Computed values

Within r²SCAN, Pb3GeSe4 (P4/mmm) (on the lattice of Pb3SnSe4) is found to have a lowest optical phonon at the zone centre (negative if imaginary) of -136.9 cm⁻¹.